Calculated properties

| crystal | symmetry | case | method | result |
|---|---|---|---|---|
| Mg2LuAg | F-43m | - | PBEsol | N(E) within ~0.2 eV of E_F 0.595 states/eV per atom; average Fermi velocity 4.918 10⁵ m/s; Voigt–Reuss–Hill shear modulus 25.82 GPa; Young's modulus E in the Hill approximation 67.56 GPa; elastic stiffness coefficient c11 73.33 GPa; elastic stiffness coefficient c12 51.46 GPa |
| Ti2ZrVGe2 | P-4m2 | - | LDA | N(E) within ~0.2 eV of E_F 0.854 states/eV per atom |
| NiLi3 | P4/mmm | on the lattice of NiAu3 | r²SCAN | N(E) within ~0.2 eV of E_F 0.448 states/eV per atom; average Fermi velocity 5.879 10⁵ m/s; direction-averaged Drude plasma frequency 5.528 eV; ω_p (basal plane) 5.718 eV; ħω_p,c 5.127 eV; direction-averaged ρλ 10.71 10⁻¹⁶ Ω m² |
| Bi2O2Te | I4/mmm | +3% uniaxial deformation along [001] | WC | N(E) within ~0.2 eV of E_F 0.082 states/eV per atom |